Simulation summary

monoclinic hafnium oxide in P2₁/c, Ca_Hf-Sr_Hf by HSE06 hybrid DFT (remark: the host may rearrange around Ca_Hf–Sr_Hf(-1)) => magnetic moment (q = -1) 1 μB
hexagonal gallium nitride, Sc_Ga-Sn_Ga by HSE06 hybrid DFT => magnetic moment (q = +1) 0 μB
4H-silicon carbide in P6₃mc, Ge_Si-P_C by HSE06 hybrid DFT => magnetic moment (q = +1) 0 μB
ordered Hf₀.₅Zr₀.₅O₂ in Pc, Mg_Hf-Ti_Hf, ordered alloy phase by HSE06 hybrid DFT (remark: the host may rearrange around Mg_Hf–Ti_Hf(+2)) => magnetic moment (q = +2) 2 μB